Ti substituting for Al at the Σ3 (112)[1-10] symmetric tilt grain boundary in L12 Al3Sc, 1.22 solute atoms per nm² / r2SCAN / shortest Ti-Al distance 2.80 Å / shortest Ti-Sc distance 2.97 Å / Bader charge of the Ti solute 0.75 e / expansion normal to the boundary, relative to the clean one -0.02 Å